formula  case  functional  remark  result
perovskite polymorph of LaScO3  P21/c film in (111) orientation, strained +2% along both in-plane directions  r2SCAN+rVV10  not checked against measurements  avg. bond distance for La 2.528 Å; shortest La bond length 2.389 Å; La effective coordination number 6.6; maximum La displacement from the ideal position 0.27 Å; avg. bond distance for Sc 2.115 Å; shortest Sc bond length 2.095 Å
IL-type (ilmenite) LaAlO3  unstressed R-3 structure  r2SCAN+rVV10  not checked against measurements; the ilmenite-type cell is probably only metastable; the ilmenite-type cell's phonons weren't tested  avg. bond distance for La 2.376 Å; La effective coordination number 5; avg. bond distance for Al 1.945 Å; Al effective coordination number 6